First-principles data

PBEsol ΔSCF on r2SCAN+rVV10 geometries run on clean RuAl(110) surface, surface Ru atom (bonded to 6 Al and 4 Ru, and to C of the adsorbate; 0.1 Å above the adsorbate-free surface's top heavy atom) beside reacted COS (split into CO (on Ru) and S (on Al and Ru)), at a coverage of 1.00/nm² (remark: its lab check passed, but had no case like this; its calibration, in a metal, may not carry over; other products may be lower) finished: Ru 3d5/2 core-level binding energy relative to E_F (calibrated against one experimental peak) = 279.22 eV
HSE06 hybrid DFT run on α-quartz O2Si, O(i)–C(Si), charge -1, spin 1/2, about C1 symmetry, nucleus: Si with 5 O at 1.64 to 1.84 Å, 1.64 Å from the atom with the most spin (remark: this charge is never the stable one) finished: Voronoi spin population of the atom = -0.017 electrons, net s-electron spin within the atom's projector augmented-wave sphere = -0.005 electrons, p-orbital spin population in the atom's PAW sphere = -0.011 electrons, d-projected spin magnetization within the atom's PAW sphere = -0.004 electrons
r2SCAN on HSE06 geometries run on C in Fd-3m, F on C's site, charge -2, spin 1/2, about Cs symmetry, nucleus: F with 1 C at 1.31 Å, part of the defect, 1.97 Å from the atom with the most spin finished: Voronoi spin population of the atom = 0.066 electrons
ωB97M-V/SMD//B3LYP-D4 with 12 explicit outer waters plus a DLPNO-CCSD(T) correction found without them run on Cu(CH2N5)(H2O)(aq) + CH2N5⁻ = Cu(CH2N5)2⁻ + H2O, ligand, in any protonation state: 5-aminotetrazolate (remark: the same calculation in ωB97M-V/SMD missed its lab check; the method's mean absolute error on like measurements is 2.3 log units) finished: log K for binding at 25 °C = 7.5
LDA on r2SCAN+rVV10 geometries run on unsupported w-AlN(10-10) film (P6_3mc, 6 cation layers), 2×1 in-plane cell, uptake of 2 H2O per face per 31 Å² (remark: not checked against measurements) finished: total energy referenced to the bulk P63mc wurtzite crystal and isolated H2O molecules (T = 0 K) = -171.5 meV per cation
transition-state theory on rev-vdW-DF2//r2SCAN+rVV10 run on clean TiN(100) surface, reaction [C5H4N]* + Ru(EtCp)2 → EtCp* + [C5H4N]Ru(EtCp)* (Ru(EtCp)2 = bis(ethylcyclopentadienyl)ruthenium) at a full inhibitor layer of pyridine (bound by pyridine → C5H4N* + ½ H2; 4.5 per nm²), less one molecule per cell,, in-plane cell area 1.78 nm², pressure of the gas 10 Pa (remark: not checked against measurements; a structure isn't fully relaxed; from a constrained structure, not a true saddle; with estimated vibrations) finished: log10 of the reactive sticking coefficient at 250 °C = -58.3
HSE06 hybrid DFT run on O vacancy plus added NH near the interface between amorphous SiO2 and the amorphous InGaZnO4 beneath it, 3.3 Å from interface 1 on the amorphous InGaZnO4 side (remark: one site in one model; includes a wider rearrangement of the stack; a lower structure may be missing; the passivant doesn't stay bonded at the defect; an unsure charge correction; not checked against measurements) finished: reaction energy for passivation with N2 and H2 molecules as sources and sinks of atoms (negative if exothermic), E_F at mid-gap of amorphous InGaZnO4 = 1.45 eV, passivation reaction energy (negative if exothermic) from NH3, releasing H2, Fermi level at mid-gap of amorphous InGaZnO4 = 2.56 eV
r2SCAN+rVV10//rev-vdW-DF2 run on CCN* → CN* + C* on the Al-terminated θ-CuAl2 (001) surface (remark: the same calculation in rev-vdW-DF2 missed its lab check; the surface itself rearranges) finished: activation energy from the adsorbed reactant = 2.04 eV
transition-state theory on optB88-vdW//r2SCAN+rVV10 run on clean TiSi2(001) with the C54 structure, reaction Ru(dmbd)(CO)3 → C9H9O3Ru* + H* (by C-H scission; Ru(dmbd)(CO)3 = tricarbonyl(2,3-dimethylbutadiene)ruthenium), in-plane cell area 1.57 nm², pressure of the gas 10 Pa (remark: r2SCAN+rVV10 missed its lab check on sticking probabilities; other bonds change too; the slab has a lower form) finished: Arrhenius activation energy for reaction from the adsorbed state (250 °C) = 0.99 eV, log10 of the first-order rate constant for reaction of the adsorbed species, in s⁻¹, at 250 °C = 2.0, log10 of the backward rate constant (s⁻¹) at 250 °C = 9.2, log10 of the reactive sticking coefficient at 250 °C = 0.0
r2SCAN + one-dimensional multiphonon theory with HSE06 coupling run on monoclinic HfO2, Ir(i), spin-polarized, total moment 1 μB at charge state 0 and 0 μB at charge state -1, not the lowest-energy structure but a metastable one at charge state 0 (remark: one charge is never the lowest (negative U); the carrier changes its orbital on the way; such values missed their lab check badly, and real capture can be far faster) finished: direct NMP electron capture cross section, 300 K, charge state 0 = 2.1e-17 cm²
DFT (PBEsol) run on epitaxial Mo film lattice-matched in plane to single-layer WS2 (remark: the same calculation in r2SCAN+rVV10 missed its lab check on wetting) finished: layer 1 addition energy per atom, relative to the equilibrium bulk metal (negative: wets) = 2.64 eV, formation energy per atom of monolayer 2 relative to the unstrained bulk metal = -0.06 eV, formation energy per atom of monolayer 3 relative to the unstrained bulk metal = 0.62 eV, first-monolayer wetting energy per unit area relative to the bulk metal (negative = wetting) = 4.94 J/m², adsorption energy per atom of the first monolayer, free-atom reference (positive = exothermic) = 4.48 eV
HSE06 hybrid DFT run on wurtzite ZnO with Na on 4.17% of the cation sites and compensating vacancies on 2.08% of the O sites, stress-free, one quasi-random Zn46Na2O47 cell (remark: not checked against measurements) finished: thickness-extensional coupling factor squared, k_t² = 7.9 %
r2SCAN ΔSCF on r2SCAN+rVV10 geometries run on clean Cu(111), Cl atom (in CCl2; bonded to C, and to Cu of the surface; one of 2 alike) of reacted CCl4 (split into CCl2 (on Cu) and 2 × Cl (on Cu)), at a coverage of 1.14/nm² (remark: its lab check passed, but had no case like this; other products may be lower) finished: Cl 2p3/2 core-level binding energy relative to E_F (calibrated against one experimental peak) = 199.66 eV
HISS run on O vacancy in the vicinity of the a-In3GaZn2O8/a-HfO2 interface, 2.5 Å deep in the a-In3GaZn2O8 layer measured from interface 1, bonded to 3 In and 1 Zn (remark: one site in one model; shallow levels aren't counted; a lower structure may be missing) finished: preferred charge state for a Fermi level at the valence band top of amorphous In3GaZn2O8 = 2 e, stable charge state at the CBM of amorphous In3GaZn2O8 = 0.00 e
RPBE ΔSCF on r2SCAN+rVV10 geometries run on clean NiAl(110) surface, surface Al atom (bonded to 6 Ni and 4 Al, and to O of the adsorbate; 0.1 Å above the adsorbate-free surface's top heavy atom; one of 4 alike) beside reacted O2 (split into 2 × O (on Al and Ni)), at a coverage of 1.08/nm² (remark: its lab check passed, but had no case like this; other products may be lower) finished: XPS chemical shift of Al 2p3/2 from the substrate component = 0.27 eV
CCSD(T)//ωB97X-D3(BJ) run on gas-phase dissociative electron attachment e⁻ + P(tBu)Cl2 → P(tBu)Cl⁻ + Cl (remark: not checked against measurements) finished: thermodynamic energy threshold E_thr at 0 K = 2.12 eV
r2SCAN meta-GGA run on cubic AsGa in F-43m, Zn_Ga at the Ga core of the 90° Shockley partial dislocation, Burgers vector 1/6⟨112⟩, line along ⟨110⟩, glide plane (111), core structure: glide set, with the double-period reconstruction, one defect per 16.0 Å of line (remark: not checked against measurements; includes the potential of a charged line, which depends on the cell) finished: (+1/-1) transition level above the bulk valence band maximum for the defect at the dislocation core = 0.58 eV
a collision-limit estimate on ωB97M(2)//PBE0-D3(BJ) run on gas-phase reaction BH2(OiPr) → BH2 + OiPr (remark: not checked against measurements) finished: log10 k_∞ (s⁻¹), upper bound, 200 °C = -47.0, log10 k_∞ (s⁻¹), upper bound, 300 °C = -35.4, log10 k_∞ (s⁻¹), upper bound, 400 °C = -27.3
rev-vdW-DF2//r2SCAN+rVV10 run on monolayer h-BN, etch step F2(g) → F (near the surface, with no covalent bond to it) + F (on 1 B) (F2 breaking its F-F bond), cell area 1.35 nm² (remark: not checked against measurements) finished: ΔE_ads prior to reaction (< 0 when bound) = -0.38 eV
ωB97M-V//ωB97X-D3(BJ) run on gaseous BCl2(dmae), name: dichloro(2-dimethylaminoethoxy)borane (remark: not checked against measurements) finished: IP_vert = 9.82 eV, ionization energy (adiabatic) = 9.23 eV
ωB97M-V//ωB97X-D3(BJ) run on reactant complex of the gas-phase protolysis Co(tmeda)Cl2 + N2H4 → Co(NH2NH)(tmeda)Cl + HCl, quartet; tmeda: tetramethylethylenediamine (remark: not checked against measurements) finished: enthalpy relative to the separated reactants at 298 K = -73.6 kJ mol⁻¹
r2SCAN+rVV10//rev-vdW-DF2 run on chain-C6 adsorbed on Al/Co-terminated CoAl(110), chain-C6: a chain of bare carbon atoms (remark: the same calculation in rev-vdW-DF2 missed its lab check; the slab's lower magnetic state isn't used) finished: formation energy relative to CH4(g) and H2(g) = 10.90 eV
r2SCAN meta-GGA run on cubic Pt in Fm-3m, iridium on a platinum site at a coherent twin boundary (CTB) on (111) (remark: this method missed its lab check) finished: change in fault energy per 1% of sites, estimated for a dilute random solid solution = -0.2 mJ/m²
PBEsol on rescaled r2SCAN geometries (VASP) run on cubic Ag in Fm-3m, substitutional P on the Ag site at the (111) intrinsic stacking fault (remark: not checked against measurements) finished: ΔE_seg (site adjacent to the fault plane, nearest position, negative = segregation favored) = -0.071 eV
ωB97M-V//ωB97X-D3(BJ) run on gaseous TiCl(NH2)3, name: triamidochlorotitanium (remark: not checked against measurements) finished: IP_vert = 9.71 eV, ionization energy (adiabatic) = 8.69 eV, electron affinity at the fixed neutral geometry = 0.04 eV, AEA = 0.97 eV, anion VDE = 1.57 eV
HSE06 (relaxed in HSE06) run on absorbed moisture (a single H2O, molecular or as two -OH groups) in low-density amorphous InGaZnO4 at 5.53 g/cc, at a site beside a void where it rests at charge 0 as two hydroxyls, with O bonded to Ga at 1.97 Å, In at 2.15 Å, and O bonded to Ga at 1.93 Å, In at 2.16 Å, Fermi level at the conduction band minimum, against water vapour (remark: a learned potential made the glass; not checked against measurements, and a related check on crystals missed; without dispersion; one site in one model) finished: energy of formation for charge state 0 = -0.63 eV
rev-vdW-DF2 run on reaction Ru(cod)(CO)3* → Ru(cod)(CO)2* + CO* on Ru(0001), cod: 1,5-cyclooctadiene (remark: this method missed its lab check; a ligand is bound by another atom than usual; the saddle is mainly another motion than the bond's breaking) finished: activation energy from the adsorbed reactant = 0.06 eV
HSE06-D3(BJ)//r2SCAN+rVV10 run on amorphous Si3N4 with surface densities of 4.3 NH2 and 4.3 NH per nm², HfCl4 adsorbed, surface cell area 1.16 nm² (remark: not checked against measurements; one patch of a glass that a learned potential made; the slab has a lower form) finished: E_ads of the molecule (negative = bound) = -2.35 eV
ωB97M-V/SMD//B3LYP-D4 run on aqueous cleavage of the Si-O bond of Si(OH)2-O in the ring Si(OH)2O(Si(OH)2O)2 (a cluster model of strained SiO2) by water, 3 additional explicit water molecules, pure water, associative mechanism (remark: this method missed its lab check) finished: gas-phase electronic energy component of the Gibbs free energy of activation at 25 °C = 73.0 kJ mol⁻¹, continuum solvation correction ΔΔG_solv to the free-energy barrier at 25 °C = 16.4 kJ mol⁻¹, zero-point energy contribution to the Gibbs free energy of activation at 25 °C = -6.9 kJ mol⁻¹, thermal enthalpy part of the Gibbs energy barrier at 25 °C = -3.9 kJ mol⁻¹, ΔG‡ − ΔH‡ at 25 °C (entropic term, −TΔS‡) = 7.7 kJ mol⁻¹
PBE0-D3(BJ)/SMD//B3LYP-D4 run on wet-etch step in which aqueous H2F3⁻ cleaves the Ge-H bond of the Ge cluster model GeH(GeH3)2-H, 3 more waters included explicitly, 1 mol dm⁻³ etchant, proceeds directly with no adduct (remark: this method missed its lab check; ωB97M-V's barriers for Ge and SiGe are far above those from measured etch rates) finished: activation free energy at 25 °C (largest rise from the reactants or any earlier minimum) = 135.9 kJ mol⁻¹, log10(k_Eyring/s⁻¹) per bond at 25 °C with 1 mol/L etchant = -11.0
r2SCAN+rVV10 run on B1-phase AlN with Sc occupying 16.7% of cation sites, stress-free, Al40Sc8N48 SQS supercell, one configuration (remark: this method missed its lab check) finished: energy difference from the wurtzite phase, E − E_wurtzite = 225.9 meV per formula unit
ωB97X-D3(BJ) run on gaseous CoCl2(PH3)⁺, quintet, cation of: dichloro(phosphine)cobalt (remark: a ground state's spin is unsure) finished: Hirshfeld charge q(Co) = 0.49 e, Hirshfeld charge per Cl atom = 0.00 e, Hirshfeld charge of the phosphine ligand = 0.51 e, Hirshfeld spin population ρ_spin(Co) = 2.91, per-atom Cl Hirshfeld spin population = 0.45, Hirshfeld spin population of the coordinated phosphine = 0.19